Within PET-OMAD-S (machine-learned potential), Ruddlesden-Popper Ba2PbO4 (I4/mmm) (+3.6% shear strain between [001] and [110]) is found to have a lowest zone-centre optic mode frequency (negative when imaginary) of 60.21 cm-1.

Within PBEsol, In4P2AsSb (P-4m2, tetragonal) (at 2 GPa) is found to have a lowest zone-centre optic mode frequency (negative when imaginary) of 37.39 cm-1.

LaPb2TaO6 (Pmm2, orthorhombic) was studied in PET-OMat-S (machine-learned potential), where its lowest zone-centre optic mode frequency (negative when imaginary) equals -116.9 cm-1.

Within PBEsol, B20 RuSi (ε_biax = +3% in the (001) plane, all other strains zero) is found to have a lowest zone-centre optic mode frequency (negative when imaginary) of 154.8 cm-1.

h-BN (P63/mmc) (+0.75% shear strain between [11-20] and [1-100]) was studied in optB88-vdW, where its lowest zone-centre optic mode frequency (negative when imaginary) equals 61.48 cm-1.

Within PET-OMat-S (machine-learned potential), BCT-ZnO (-2.25% axial strain along [100] at fixed cross-section) is found to have a lowest zone-centre optic mode frequency (negative when imaginary) of 45.76 cm-1.

A 2D sheet of GaTe was studied in r2SCAN, where its lowest zone-centre optic mode frequency (negative when imaginary) equals 46.72 cm-1.

Within PW91, In2GaN3 (P-3m1, trigonal) is found to have a lowest zone-centre optic mode frequency (negative when imaginary) of 86.93 cm-1.

Within GFN1-xTB (tight binding), 4H-Ge (biaxially strained by +0.75% in the (10-10) plane) is found to have a lowest zone-centre optic mode frequency (negative when imaginary) of 41.76 cm-1.

ThSbS (P4/nmm) (on the lattice of ThSbSe) was studied in PBEsol, where its lowest zone-centre optic mode frequency (negative when imaginary) equals 56.07 cm-1.

A sheet of TaPtS4 was studied in PET-MAD-S 1.6 (machine-learned potential), where its lowest zone-centre optic mode frequency (negative when imaginary) equals -119.2 cm-1.

Within PET-MAD-S 1.6+D3(BJ) (machine-learned potential), InGaAlAs3 (P3m1, trigonal) is found to have a lowest zone-centre optic mode frequency (negative when imaginary) of 47.74 cm-1.

Within PBEsol, Cs2PbSnCl6 (P4/mmm, tetragonal) is found to have a lowest zone-centre optic mode frequency (negative when imaginary) of -59.08 cm-1.

Within PBE, Li8PbO6 (R-3, rhombohedral) is found to have a lowest zone-centre optic mode frequency (negative when imaginary) of 168.6 cm-1.

Within PBE, CaF2 (Fm-3m, cubic) ([110] axis strained uniaxially by -0.75%) is found to have a lowest zone-centre optic mode frequency (negative when imaginary) of 239.5 cm-1.

Within PBE, alpha-Sc (at 6 GPa) is found to have a lowest zone-centre optic mode frequency (negative when imaginary) of 137.8 cm-1.

Within PET-OMat-S (machine-learned potential), K2PtSeS (Pmmm, orthorhombic) (biaxially strained by -1.6% in the (001) plane) is found to have a lowest zone-centre optic mode frequency (negative when imaginary) of 32.40 cm-1.

TiTaNi2Si4 (P2/m, monoclinic) was studied in MACE-MPA-0 (machine-learned potential), where its lowest zone-centre optic mode frequency (negative when imaginary) equals 101.8 cm-1.

BAlAsSb (R3m, rhombohedral) was studied in PBEsol, where its lowest zone-centre optic mode frequency (negative when imaginary) equals 74.93 cm-1.

Within PET-OMat-S (machine-learned potential), ThRu2Ge2 (I4/mmm) (-0.8% uniaxial strain along [110]) is found to have a lowest zone-centre optic mode frequency (negative when imaginary) of 82.25 cm-1.

4H-ZnS (P63mc) (-0.75% biaxial strain in the (0001) plane) was studied in PBE+D3(BJ), where its lowest zone-centre optic mode frequency (negative when imaginary) equals 57.38 cm-1.

W3Nb3PtAg (Pmmm, orthorhombic) was studied in PET-MAD-S 1.6 (machine-learned potential), where its lowest zone-centre optic mode frequency (negative when imaginary) equals 52.51 cm-1.

Within SevenNet-0+D3(BJ) (machine-learned potential), Sc2GaAlO6 (R3, rhombohedral) is found to have a lowest zone-centre optic mode frequency (negative when imaginary) of 184.9 cm-1.

Within revPBE+D3(BJ), InAlPSb (Pmm2, orthorhombic) is found to have a lowest zone-centre optic mode frequency (negative when imaginary) of 59.27 cm-1.

cubic perovskite LaAlO3 (+2% axial strain along [110] at fixed cross-section) was studied in PBE, where its lowest zone-centre optic mode frequency (negative when imaginary) equals 103.5 cm-1.

Ga7N6As (R3m, rhombohedral) was studied in PET-OMAD-S (machine-learned potential), where its lowest zone-centre optic mode frequency (negative when imaginary) equals 41.32 cm-1.

Within PBEsol, MnAg2Sn (Fm-3m, cubic) is found to have a lowest zone-centre optic mode frequency (negative when imaginary) of 103.1 cm-1.

Within PBE+D3(BJ), LiCd2 (P6/mmm, hexagonal) is found to have a lowest zone-centre optic mode frequency (negative when imaginary) of -32.72 cm-1.

Within PBEsol, a 2D sheet of SnSe2 is found to have a lowest zone-centre optic mode frequency (negative when imaginary) of 109.1 cm-1.

AuSb2 (Fm-3m, cubic) was studied in PET-MAD-S 1.6 (machine-learned potential), where its lowest zone-centre optic mode frequency (negative when imaginary) equals 81.13 cm-1.

wurtzite BeTe ([11-20] axis strained uniaxially by +1.5%) was studied in PBEsol, where its lowest zone-centre optic mode frequency (negative when imaginary) equals 65.09 cm-1 and its relative permittivity εr (electronic contribution, averaged over directions) equals 7.475. When unstrained BeTe (zinc blende, F-43m) is measured, the electronic permittivity is 7 (298 K, infrared reflection).

cristobalite-type BAsO4 (I-4, tetragonal) was studied in PET-OMAD-S+D3(BJ) (machine-learned potential), where its lowest zone-centre optic mode frequency (negative when imaginary) equals 212.8 cm-1.